First-principles data

B4 Fe1 Ni2 Os1 [#6] by PBE (remark: doubtful: the cell and its end members may not have kept one structure) → energy of mixing ΔE_mix (reference states: OsFe3B4 and OsNi3B4, both in space group Pm) -0.286 meV/atom